1. CuMo4GeC2 (#187): HSE06 hybrid DFT elastic stiffness constant C33 278.4 GPa, elastic stiffness constant C44 100.6 GPa, ν (Hill average) 0.312, polycrystalline longitudinal elastic wave velocity v_l 6.279 km/s, transverse acoustic velocity v_T in polycrystalline form 3.285 km/s, elastic-constant Debye temperature T_D 466.8 K
2. BaZnGe2O6 (R-3): DFT (PBEsol) elastic stiffness constant C33 191.9 GPa, elastic stiffness constant C44 20.60 GPa, ν (Hill average) 0.310, polycrystalline longitudinal elastic wave velocity v_l 5.704 km/s, transverse acoustic velocity v_T in polycrystalline form 2.992 km/s, elastic-constant Debye temperature T_D 412.6 K
3. CoMo2 (#140): DFT (PBEsol) elastic stiffness constant C33 469.8 GPa, elastic stiffness constant C44 135.0 GPa, ν (Hill average) 0.316, polycrystalline longitudinal elastic wave velocity v_l 6.600 km/s, transverse acoustic velocity v_T in polycrystalline form 3.421 km/s, elastic-constant Debye temperature T_D 477.4 K
4. ZnIr4Ca2Ge3 (#115): r2SCAN meta-GGA elastic stiffness constant C33 209.8 GPa, elastic stiffness constant C44 41.71 GPa, ν (Hill average) 0.358, polycrystalline longitudinal elastic wave velocity v_l 4.464 km/s, transverse acoustic velocity v_T in polycrystalline form 2.102 km/s, elastic-constant Debye temperature T_D 269.6 K